Simulation summary

[PBEsol + non-self-consistent spin-orbit coupling on rescaled r2SCAN geometries] MoP in P-6m2, free-standing 0.56 nm thick (10-10) film, 4 atomic layers, unlike faces with the top one P-terminated, 300 K, current along [0001] (remark: not checked against measurements): ballistic conductance per unit width = 4.89 G₀/nm, G_ballistic/A = 0.681 ×10¹⁵ S/m², ballistic conductance per area normalized to the bulk value = 0.899, fraction of bulk conductivity at the same constant scattering time = 0.567
[r2SCAN-D4//ωB97X-D3(BJ)] gas-phase dissociative electron attachment e⁻ + SnMeBr2 → SnMeBr⁻ + Br (remark: not checked against measurements): reaction threshold energy from thermochemistry at 0 K = 0.87 eV
[rev-vdW-DF2 on r2SCAN+rVV10 geometries] one Zn atom on free-standing monolayer 1T-PtS2 with two S vacancies, one in each face and as close as they can be (remark: not checked against measurements; the empty opening is metastable): energy barrier for passing through the monolayer from its lowest-energy site = 1.27 eV
[transition-state theory on r2SCAN+rVV10] amorphous TiO₂ with 4.1 OH per 100 Å² of surface, reaction O-H* + MoO2Cl2 → O-MoO2Cl* + HCl at a full inhibitor layer of acetic acid (bound by AcOH + OH* → C2H3O2* + H2O; 4.1 per nm²), less one molecule per cell,, A = 1.46 nm², P = 10 Pa (remark: not checked against measurements; one patch of a glass that a learned potential made; with estimated vibrations): Arrhenius activation energy of the reaction from the adsorbed state at 400 °C = 0.75 eV, log10 of the first-order pre-exponential factor for reaction of the adsorbed species in s⁻¹ at 400 °C = 13.2, log10[k(400 °C)/s⁻¹] for the adsorbed precursor state reacting = 7.6, log10 of the reverse rate constant in s⁻¹ at 400 °C = 9.5, log10 of the reactive sticking probability at 400 °C = -2.9